DFT results

Within r²SCAN, Os on Si's site in RuSi in Pm-3m is found to have a q_Bader(Os) of -0.01 e, a μ(Os) of 1.49 μ_B, a relaxation volume ΔV_rel of 6.3 Å3, a minimum Os-Ru distance of 2.57 Å and a minimum Os-Si distance of 2.92 Å.
Within r²SCAN, osmium diffusion via vacancies in ScAl in Pm-3m (starting from Os_Sc + V_Sc, lowest-energy pair with Os moved to the Al site) is found to have a net atomic charge of Os from Bader analysis, lowest-energy state of -2.94 e, an Os magnetic moment in the lowest-energy configuration of 0 μ_B, a relaxation volume Ω_rel of the lowest-energy state of -24.5 Å3, a closest Os-Al contact in the lowest-energy structure of 2.73 Å and a closest Os-Sc contact in the lowest-energy structure of 2.82 Å.
Within r²SCAN, one added atom of osmium in trinickel silicide in Pm-3m (on a Ni site, having kicked out the Ni atom) is found to have a q_Bader(Os) of -0.67 e, a μ(Os) of 0 μ_B, a relaxation volume ΔV_rel of 23.7 Å3, a minimum Os-Ni distance of 2.47 Å and a minimum Os-Si distance of 2.51 Å.
Substitutional osmium on the titanium site (Os_Ti) in titanium monosilicide in Pnma was studied in r²SCAN, where its q_Bader(Os) equals -0.96 e, its μ(Os) equals 0 μ_B, its relaxation volume ΔV_rel equals -4.0 Å3, its minimum Os-Si distance equals 2.50 Å and its minimum Os-Ti distance equals 3.22 Å.